Simulation summary

At the r2SCAN+rVV10 level, the (110) surface of rock-salt CsH (Fm-3m) (ending in half a plane of CsH over CsH) shows an isotropic part of the surface stress tensor (positive for tension) of 0.1 N/m. At the r²SCAN level, the (001) surface plane of LaRu2RhB2 (Cmmm, #65) (top layer LaB2, then Ru2Rh) shows an E_vac − E_F of 1.83 eV. According to HSE06, a pair made of a C-for-Al substitution and an Y-for-Al substitution (CAl–YAl) in alpha-alumina (remark: the host may rearrange around C_Al–Y_Al(+3)) has a complex binding energy for Fermi level at the valence band maximum (positive = bound) of 0.22 eV. At the PBE0 level, a pair made of an As-for-Ge substitution and an As-for-Ge substitution (AsGe–AsGe) in tetragonal germanium dioxide shows a complex binding energy for As_Ge^{+1} + As_Ge^{+1} ⇌ (As_Ge–As_Ge)^{+2} (positive = bound) of -0.33 eV and a complex binding energy for As_Ge^{-1} + As_Ge^{+1} ⇌ (As_Ge–As_Ge)^{0} (positive = bound) of 0.65 eV. At the r²SCAN level, the (101) surface plane of La3Ti2O7 (I4/mmm, #139) (top layer a half-occupied layer of La, then O, La and O) shows an isotropic part of the surface stress tensor (positive for tension) of 0.9 N/m. At the r²SCAN level, the (010) surface of Sr3VO6 (Cmc21) (ending in 2 O over O, V and 3 Sr and, on the other side, ending in 2 O over O, V and 2 Sr) shows a mean surface excess energy per unit area of 0.83 J m⁻², an unoccupied surface-state depth (E_c − E_ss) of 0.25 eV and a mean direction-averaged surface stress (tensile positive) of -0.5 N/m. At the r²SCAN level, the (110) surface plane of tetragonal indium sulfide (top layer a half-occupied layer of In3S6, then In, from the bulk band edges) shows an IP of 6.59 eV. According to r2SCAN+rVV10 with HSE06 band edges, Mg vacancy in Ca2MgAs2 (Cmc21) (remark: further charges may be stable) has an unpaired-electron count n_unp at a net charge of -1 of 1 and an unpaired-electron count n_unp at a net charge of -2 of 0.00. According to r2SCAN with HSE06 band edges, a Ce-for-Ga substitution (CeGa) in indium gallium zinc oxide (R3m, #160) (remark: further charges may be stable) has an unpaired-electron count n_unp at a net charge of +1 of 0.00 and an unpaired-electron count n_unp at a net charge of 0 of 1. At the r2SCAN with HSE06 band edges level, C on O's site in Ag2Ta4O11 (R-3c) (site 36f at 0.03 0.28 0.53) (remark: further charges may be stable) shows a ZPL energy for hole capture by the -2 charge state of 2.25 eV, a d_FC (hole capture, initial charge state -2) of 0.72 eV, a ⟨ħω⟩ (h⁺ capture, initial q = -2) of 62 meV, a classical hole capture barrier (q = -2) of 0.82 eV, an emission peak energy for radiative hole capture in charge state -2 of 1.54 eV and a free-to-bound emission linewidth at 300 K (hole capture in charge state -2) of 0.54 eV. According to HSE06, a pair made of an O-for-N substitution and a H interstitial defect (O_N–H_i) in boron nitride (F-43m, #216) has a complex binding energy for Fermi level at the valence band maximum (positive = bound) of -0.64 eV, a complex binding energy for Fermi level in the middle of the gap (positive = bound) of 0.21 eV, a complex binding energy for Fermi level at the conduction band minimum (positive = bound) of 1.54 eV and a complex binding energy for neutral defects (positive = bound) of 3.77 eV. At the r²SCAN level, the (0001) surface plane of Ca2Ti7O16 (R-3, #148) (top layer 3 O, then 3 Ti) shows a filled surface-state level above E_v of 1.07 eV and an isotropic part of the surface stress tensor (positive for tension) of 2.5 N/m.